Within DFT-r2SCAN, Sr2MnRh3As4 (P-4m2) is found to have a per-atom electron population of the occupied As(4p) states of 3.8 and a centroid of the occupied As 4p PDOS (E_F = 0) of -3.76 eV.
CoFeZrGe2 (I-4m2) was studied in DFT-r2SCAN, where its per-atom electron population of the occupied Ge(4s) states equals 1.3, its centroid of the occupied Ge 4s PDOS (E_F = 0) equals -10.04 eV, its per-atom electron population of the occupied Ge(4p) states equals 3.2 and its centroid of the occupied Ge 4p PDOS (E_F = 0) equals -4.17 eV.
Within r2SCAN+rVV10, CdCaRb2Sb2 (Ibam) is found to have a per-atom electron population of the occupied Rb(4p) states of 6.0, an occupied Rb 4p band centre relative to the VBM of -11.75 eV, a per-atom electron population of the occupied Cd(4d) states of 10, an occupied Cd 4d band centre relative to the VBM of -8.31 eV, a per-atom electron population of the occupied Sb(5s) states of 1.8 and an occupied Sb 5s band centre relative to the VBM of -8.02 eV.
Within r2SCAN+rVV10, CH4AgClN2S (Pbca) is found to have a per-atom electron population of the occupied Ag(4d) states of 9.9, an occupied Ag 4d band centre relative to the VBM of -2.66 eV, a per-atom electron population of the occupied C(2p) states of 1.9, an occupied C 2p band centre relative to the VBM of -6.89 eV, a per-atom electron population of the occupied N(2p) states of 4.0 and an occupied N 2p band centre relative to the VBM of -6.69 eV.
Within DFT-r2SCAN, AuPd3Am4 (Pmm2) is found to have a per-atom electron population of the occupied Au(5d) states of 9.5 and a centroid of the occupied Au 5d PDOS (E_F = 0) of -5.21 eV.
TiPbO3 (P21/c) was studied in DFT-r2SCAN, where its per-atom electron population of the occupied Pb(6s) states equals 1.8, its occupied Pb 6s band centre relative to the VBM equals -5.62 eV, its per-atom electron population of the occupied Pb(6p) states equals 0.9, its occupied Pb 6p band centre relative to the VBM equals -3.33 eV, its per-atom electron population of the occupied Ti(3d) states equals 2.0 and its occupied Ti 3d band centre relative to the VBM equals -3.59 eV.
Rh3NdC (Pm-3m) was studied in DFT-r2SCAN, where its per-atom electron population of the occupied Nd(5d) states equals 2.1, its centroid of the occupied Nd 5d PDOS (E_F = 0) equals -3.33 eV, its per-atom electron population of the occupied Rh(4d) states equals 8.1, its centroid of the occupied Rh 4d PDOS (E_F = 0) equals -2.89 eV, its per-atom electron population of the occupied C(2p) states equals 3.1 and its centroid of the occupied C 2p PDOS (E_F = 0) equals -5.77 eV.
Within DFT-r2SCAN, IrCuCa3O6 (C2/c) is found to have a per-atom electron population of the occupied Cu(3d) states of 9.3, an occupied Cu 3d band centre relative to the VBM of -3.15 eV, a per-atom electron population of the occupied Ir(5d) states of 6.7, an occupied Ir 5d band centre relative to the VBM of -3.81 eV, a per-atom electron population of the occupied O(2p) states of 5.2 and an occupied O 2p band centre relative to the VBM of -3.92 eV.
SnAlZnSc (Pmmm) was studied in DFT-r2SCAN, where its per-atom electron population of the occupied Sn(5s) states equals 1.4, its centroid of the occupied Sn 5s PDOS (E_F = 0) equals -8.24 eV, its per-atom electron population of the occupied Sn(5p) states equals 3.1 and its centroid of the occupied Sn 5p PDOS (E_F = 0) equals -3.80 eV.
Cu3La2 (Cmcm) was studied in DFT-r2SCAN, where its per-atom electron population of the occupied La(5d) states equals 2.4, its centroid of the occupied La 5d PDOS (E_F = 0) equals -1.92 eV, its per-atom electron population of the occupied La(4f) states equals 0.2, its centroid of the occupied La 4f PDOS (E_F = 0) equals -1.70 eV, its per-atom electron population of the occupied Cu(3d) states equals 9.7 and its centroid of the occupied Cu 3d PDOS (E_F = 0) equals -3.21 eV.
Within DFT-r2SCAN, Pd5MnS (P4/mmm) is found to have a per-atom electron population of the occupied Mn(3d) states of 5.4, a centroid of the occupied Mn 3d PDOS (E_F = 0) of -2.94 eV, a per-atom electron population of the occupied Pd(4d) states of 9.3, a centroid of the occupied Pd 4d PDOS (E_F = 0) of -2.94 eV, a per-atom electron population of the occupied S(3p) states of 4.3 and a centroid of the occupied S 3p PDOS (E_F = 0) of -6.16 eV.
Within r2SCAN+rVV10, (C4H4N2)(C6H2O4Cl2) (P-1) is found to have a per-atom electron population of the occupied C(2p) states of 2.3, an occupied C 2p band centre relative to the VBM of -5.71 eV, a per-atom electron population of the occupied H(1s) states of 0.6, an occupied H 1s band centre relative to the VBM of -6.71 eV, a per-atom electron population of the occupied O(2p) states of 4.6 and an occupied O 2p band centre relative to the VBM of -4.37 eV.
Within r2SCAN+rVV10, In2Mg2Te5 (P-3m1) is found to have a per-atom electron population of the occupied In(5s) states of 1.1, an occupied In 5s band centre relative to the VBM of -6.25 eV, a per-atom electron population of the occupied In(5p) states of 1.7, a per-atom electron population of the occupied Te(5s) states of 1.8, an occupied Te 5s band centre relative to the VBM of -10.75 eV and a per-atom electron population of the occupied Te(5p) states of 4.7.
perovskite CsCaH3 (Pm-3m) was studied in DFT-r2SCAN, where its per-atom electron population of the occupied Cs(5p) states equals 6.0, its occupied Cs 5p band centre relative to the VBM equals -7.20 eV, its per-atom electron population of the occupied H(1s) states equals 1.6 and its occupied H 1s band centre relative to the VBM equals -0.59 eV.
Within DFT-r2SCAN, Al6PtY (P4/mmm) is found to have a per-atom electron population of the occupied Y(4d) states of 2.1, a centroid of the occupied Y 4d PDOS (E_F = 0) of -2.45 eV, a per-atom electron population of the occupied Pt(5d) states of 9.0, a centroid of the occupied Pt 5d PDOS (E_F = 0) of -4.84 eV, a per-atom electron population of the occupied Al(3p) states of 2.2 and a centroid of the occupied Al 3p PDOS (E_F = 0) of -3.68 eV.
Ca3AsP (P21/c) was studied in r2SCAN+rVV10, where its per-atom electron population of the occupied As(4s) states equals 1.8, its occupied As 4s band centre relative to the VBM equals -9.76 eV, its per-atom electron population of the occupied As(4p) states equals 5.0, its occupied As 4p band centre relative to the VBM equals -1.66 eV, its per-atom electron population of the occupied P(3p) states equals 4.9 and its occupied P 3p band centre relative to the VBM equals -1.35 eV.
Within r2SCAN+rVV10, Tl2SnTeSe (P21/m) is found to have a per-atom electron population of the occupied Tl(6s) states of 1.8, a centroid of the occupied Tl 6s PDOS (E_F = 0) of -5.92 eV, a per-atom electron population of the occupied Tl(6p) states of 1.2, a per-atom electron population of the occupied Sn(5s) states of 1.6, a centroid of the occupied Sn 5s PDOS (E_F = 0) of -7.30 eV and a per-atom electron population of the occupied Sn(5p) states of 2.1.
Within r2SCAN+rVV10, Bi3SCl7 (P3m1) is found to have a per-atom electron population of the occupied Bi(6s) states of 2.0, an occupied Bi 6s band centre relative to the VBM of -9.01 eV, a per-atom electron population of the occupied Bi(6p) states of 1.9, a per-atom electron population of the occupied S(3p) states of 4.6, an occupied S 3p band centre relative to the VBM of -1.38 eV and a per-atom electron population of the occupied Cl(3p) states of 5.4.
Within DFT-r2SCAN, In4Cu2Y3 (C2/m) is found to have a per-atom electron population of the occupied In(5p) states of 2.4 and a centroid of the occupied In 5p PDOS (E_F = 0) of -2.52 eV.
Within DFT-r2SCAN, V2BaO6 (C2/m) is found to have a per-atom electron population of the occupied Ba(5p) states of 5.9, an occupied Ba 5p band centre relative to the VBM of -9.85 eV, a per-atom electron population of the occupied V(3d) states of 2.9, an occupied V 3d band centre relative to the VBM of -2.81 eV, a per-atom electron population of the occupied O(2p) states of 4.8 and an occupied O 2p band centre relative to the VBM of -1.81 eV.
Within r2SCAN+rVV10, N2S3O2 (C2/c) is found to have a per-atom electron population of the occupied N(2p) states of 3.6, an occupied N 2p band centre relative to the VBM of -4.37 eV, a per-atom electron population of the occupied S(3p) states of 2.8, an occupied S 3p band centre relative to the VBM of -5.05 eV, a per-atom electron population of the occupied O(2p) states of 4.7 and an occupied O 2p band centre relative to the VBM of -4.08 eV.
Within DFT-r2SCAN, SnAu2La2Si (P3m1) is found to have a per-atom electron population of the occupied La(5d) states of 2.0, a centroid of the occupied La 5d PDOS (E_F = 0) of -2.75 eV, a per-atom electron population of the occupied La(4f) states of 0.2, a centroid of the occupied La 4f PDOS (E_F = 0) of -1.98 eV, a per-atom electron population of the occupied Au(5d) states of 9.5 and a centroid of the occupied Au 5d PDOS (E_F = 0) of -5.27 eV.
Mn3CP (Cmcm) was studied in DFT-r2SCAN, where its per-atom electron population of the occupied Mn(3d) states equals 5.7, its centroid of the occupied Mn 3d PDOS (E_F = 0) equals -2.81 eV, its per-atom electron population of the occupied C(2p) states equals 3.5, its centroid of the occupied C 2p PDOS (E_F = 0) equals -4.84 eV, its per-atom electron population of the occupied P(3p) states equals 3.9 and its centroid of the occupied P 3p PDOS (E_F = 0) equals -5.13 eV.
Ag3Te2Se (Immm) was studied in DFT-r2SCAN, where its per-atom electron population of the occupied Se(4p) states equals 4.7 and its centroid of the occupied Se 4p PDOS (E_F = 0) equals -2.73 eV.
Within DFT-r2SCAN, Sr2Pd4GeBi3 (P-4m2) is found to have a per-atom electron population of the occupied Bi(6s) states of 1.7, a centroid of the occupied Bi 6s PDOS (E_F = 0) of -11.35 eV, a per-atom electron population of the occupied Bi(6p) states of 3.6 and a centroid of the occupied Bi 6p PDOS (E_F = 0) of -3.05 eV.
Within r2SCAN+U, Cu2AgBaF8 (I-4) is found to have a per-atom electron population of the occupied F(2p) states of 5.7 and a centroid of the occupied F 2p PDOS (E_F = 0) of -3.28 eV.
Within DFT-r2SCAN, Co2CaAsP (I4mm) is found to have a per-atom electron population of the occupied Co(3d) states of 8.0, a centroid of the occupied Co 3d PDOS (E_F = 0) of -2.11 eV, a per-atom electron population of the occupied As(4s) states of 1.7, a centroid of the occupied As 4s PDOS (E_F = 0) of -12.19 eV, a per-atom electron population of the occupied As(4p) states of 4.0 and a centroid of the occupied As 4p PDOS (E_F = 0) of -4.48 eV.
Within DFT-r2SCAN, RhGaMgO4 (P4122) is found to have a per-atom electron population of the occupied O(2p) states of 5.1 and an occupied O 2p band centre relative to the VBM of -4.37 eV.
Within DFT-r2SCAN, Mg9La2Ca (R-3m) is found to have a per-atom electron population of the occupied La(5d) states of 2.9, a centroid of the occupied La 5d PDOS (E_F = 0) of -1.10 eV, a per-atom electron population of the occupied La(4f) states of 0.1 and a centroid of the occupied La 4f PDOS (E_F = 0) of -0.63 eV.
Within DFT-r2SCAN, GaAu2CaGe (P4/nmm) is found to have a per-atom electron population of the occupied Ge(4s) states of 1.7, a centroid of the occupied Ge 4s PDOS (E_F = 0) of -8.81 eV, a per-atom electron population of the occupied Ge(4p) states of 3.4 and a centroid of the occupied Ge 4p PDOS (E_F = 0) of -3.36 eV.
Within DFT-r2SCAN, Ga4PdRu2La (R-3m) is found to have a per-atom electron population of the occupied Pd(4d) states of 9.2, a centroid of the occupied Pd 4d PDOS (E_F = 0) of -3.88 eV, a per-atom electron population of the occupied Ga(4s) states of 1.1, a centroid of the occupied Ga 4s PDOS (E_F = 0) of -6.78 eV, a per-atom electron population of the occupied Ga(4p) states of 2.0 and a centroid of the occupied Ga 4p PDOS (E_F = 0) of -3.36 eV.
Ni2ZnO4 (I41/amd) was studied in r2SCAN+U, where its per-atom electron population of the occupied Zn(3d) states equals 9.9, its occupied Zn 3d band centre relative to the VBM equals -5.43 eV, its per-atom electron population of the occupied Ni(3d) states equals 8.0, its occupied Ni 3d band centre relative to the VBM equals -3.90 eV, its per-atom electron population of the occupied O(2p) states equals 5.1 and its occupied O 2p band centre relative to the VBM equals -4.05 eV.